Computed values

an O vacancy with 2 N in place of 2 O beside it near the interface of amorphous SiO2 on amorphous InGaZnO4 (0.3 Å into the amorphous SiO2 from interface 1) was studied in HISS (remark: one site in one model; shallow levels aren't counted; involves a charge at which two N have bonded as N2 or its anion; the defect moves or rebonds away from this site; includes a wider rearrangement of the stack), where its stable charge state at the a-InGaZnO₄ VBM equals 6 e and its equilibrium charge state at EF = EC in a-InGaZnO₄ equals 0.00 e.